{"formula": "RuNiGe4", "sg": "R-3m", "xc": "DFT-PBEsol", "volume [Å³/atom]": 15.9}